1. wurtzite GaN (space group P63mc), Be on Ga's site next to interstitial F, charge -1, spin 1/2, about Cs symmetry, nucleus: Ga with 4 N at 1.96 to 1.97 Å, 2.46 Å from the atom with the most spin: PBEsol on HSE06 geometries (remark: the isotropic part lacks core polarization) ⁶⁹Ga isotropic hyperfine coupling -48.1 MHz, dipolar hyperfine coupling T(⁶⁹Ga) (A∥ = A_iso + 2T) 3.24 MHz
2. GaAs (gallium(III) arsenide), Mn dopant on a Ga site, charge -1, spin 5/2, about Td symmetry, nucleus: Ga with 4 As at 2.45 to 2.46 Å, 6.93 Å from the atom with the most spin, mean of 12 alike: PBEsol on HSE06 geometries (remark: the isotropic part lacks core polarization) ⁶⁹Ga isotropic hyperfine coupling 0.83 MHz, dipolar hyperfine coupling T(⁶⁹Ga) (A∥ = A_iso + 2T) 0.04 MHz
3. beta-gallia, Pb dopant on a Ga site, charge 0, spin 1/2, on the Ga site with 6 O at a mean 2.00 Å, about Cs symmetry, nucleus: Ga with 6 O at 1.92 to 2.08 Å, 6.13 Å from the atom with the most spin, mean of 2 alike: DD-PBE0 on HSE06 geometries (remark: this charge is never the stable one; the isotropic part lacks core polarization) ⁶⁹Ga isotropic hyperfine coupling 10.5 MHz, dipolar hyperfine coupling T(⁶⁹Ga) (A∥ = A_iso + 2T) 0.19 MHz